tetragonal Tc2Ra3O7 [No. 139]; DFT (r2SCAN); separation of the two highest valence bands in the VBM spin channel: 0.00 eV
CoAsO2Cl [P21/m]; r2SCAN+U; separation of the two highest valence bands in the VBM spin channel: 0.39 eV
trigonal PuAcCaO6 [No. 163]; DFT (r2SCAN); separation of the two highest valence bands in the VBM spin channel: 0.19 eV
tetragonal U2O2IBr [No. 99]; r2SCAN+rVV10; separation of the two highest valence bands in the VBM spin channel: 0.02 eV
triclinic C12H12CuN2O2S [No. 2]; r2SCAN+rVV10; separation of the two highest valence bands in the VBM spin channel: 0.13 eV
triclinic PuAg2SrCl8 [No. 2]; r2SCAN+rVV10; separation of the two highest valence bands in the VBM spin channel: 0.01 eV
rhombohedral V3RbFr2F12 [No. 148]; r2SCAN+U; separation of the two highest valence bands in the VBM spin channel: 0.00 eV
triclinic trititanium pentoxide [No. 1]; r2SCAN+U; separation of the two highest valence bands in the VBM spin channel: 0.17 eV
monoclinic IrLu3O7 [No. 11]; DFT (r2SCAN); separation of the two highest valence bands in the VBM spin channel: 0.00 eV
erbium ruthenate pyrochlore; DFT (r2SCAN); separation of the two highest valence bands in the VBM spin channel: 0.02 eV
Cs2MnP4O12 [P21/c]; r2SCAN+U; separation of the two highest valence bands in the VBM spin channel: 0.00 eV
tetragonal In2MnCsCl5 [No. 140]; r2SCAN+U+rVV10; separation of the two highest valence bands in the VBM spin channel: 0.00 eV